Calculated properties

Task: estimate the DD-r²SCANH with spin-orbit coupling result for Cu8GeS6 in Pmn21.
Answer: excess of the least direct gap over the band gap by DD-r2SCANH 0.00 eV

Q: What does r²SCAN give for monoclinic WP$_4$ (tungsten phosphide) in C2/c?
A: The formation energy is -0.29 eV/atom.

Q: What does r²SCAN+rVV10 give for trigonal Ca$_2$SeCl$_2$ in P$\bar{3}$m1?
A: The volume is 26.6 Å³/atom.

Task: estimate the r²SCAN result for DyNi47Cu16 in I4/mmm.
Answer: density 9.37 g/cm³, energy above competing phases 89 meV/atom and states at Fermi level 0.80 per eV per atom

Q: What does HSE06 give for triclinic Lu$_{17}$Al$_6$VO$_{36}$ (lutetium aluminum vanadium oxide) in P1?
A: The calculated band gap is 3.68 eV.

Q: What does r²SCAN give for Ca7Pt24SnO48 in Cmmm?
A: The bulk modulus is 206 GPa.

Q: What does r²SCAN+rVV10 give for tetragonal RbSnTe$_2$ (rubidium tin telluride) in I4/mcm?
A: The density is 5.28 g/cm³, the energy above competing phases is 36 meV/atom, the cohesive energy is 3.00 eV/atom and the states at Fermi level is 0.27 per eV per atom.

Task: estimate the GGA-PBEsol result for the (001) surface of Tc5Si3 in I4/mcm.
Answer: surface energy 2.43 J/m2

Task: estimate the r²SCAN result for rhombohedral Ba$_2$Pd$_5$Au$_{12}$ intermetallic in R$\bar{3}$m.
Answer: density 14.19 g/cm³, energy above competing phases 3 meV/atom, cohesive energy 3.83 eV/atom and states at Fermi level 0.29 per eV per atom

Task: estimate the vdW-DF-cx result for trigonal Bi$_2$Ge$_2$Se$_5$ in P$\bar{3}$m1.
Answer: volume 25.4 Å³/atom

Task: estimate the r²SCAN result for a (001)-oriented surface of orthorhombic NbWSi (niobium tungsten silicide) in Pnma.
Answer: surface energy 2.57 J/m2

Task: estimate the r²SCAN result for a (021)-oriented surface of orthorhombic BiMoO$_4$ (bismuth molybdenum oxide) in Cmcm.
Answer: surface energy 0.90 J/m2

Q: What does the study of a defect (r²SCAN, against HSE06's band edges) give for Ag substituting for Be in Be1 Mg1 P4 Sn2 in I-4, #82?
A: The defect's formation energy in mid-gap, under the growth that favours it is 0.81 eV and the defect's formation energy in mid-gap on its cheapest site, under the growth that favours it is 0.81 eV.

Task: estimate the HSE06 result for tetragonal barium titanium oxide.
Answer: calculated least direct gap 3.69 eV
In the lab, it shows a smallest direct gap of 3.05 eV (tetragonal, single crystal, 298 K, from k^2 extrapolation, optical absorption edge).

Q: What does r²SCAN give for a (170)-oriented surface of orthorhombic SmMgCo intermetallic in Cmcm?
A: The surface energy is 1.03 J/m2.

Task: estimate the r²SCAN, without spin-orbit coupling, over all directions result for monoclinic PbB$_2$Se$_4$ in P2$_1$/c.
Answer: mean electron effective mass 0.72 m_e

Q: What does r²SCAN+rVV10 give for Pr4UN5 in I4/m?
A: The formation energy is -1.64 eV/atom.

Task: estimate the HSE06 result for orthorhombic LuYO$_3$ (lutetium yttrium oxide) in Pnma.
Answer: calculated band gap 6.11 eV

Q: What does r²SCAN give for a (211)-oriented surface of cubic Ru$_2$NbAl intermetallic in Fm$\bar{3}$m?
A: The work function is 4.05 eV.

Q: What does r²SCAN, for its lowest face give for GdYCu4 in Imm2?
A: The surface energy is 1.16 J/m² and the work function is 2.98 eV.

Task: estimate the r²SCAN result for tetragonal Zr$_2$Fe.
Answer: formation energy 0.01 eV/atom

Task: estimate the r²SCAN result for monoclinic Ti$_2$FeSi$_2$ (titanium iron silicide) in C2/m.
Answer: volume 14.0 Å³/atom

Q: What does r²SCAN give for the (100) surface of Ba3Ga3N5 in C2/c?
A: The ionization energy is 2.04 eV.

Task: estimate the r²SCAN+rVV10 result for monoclinic BaSi(PO$_4$)$_2$ in C2/m.
Answer: formation energy -2.88 eV/atom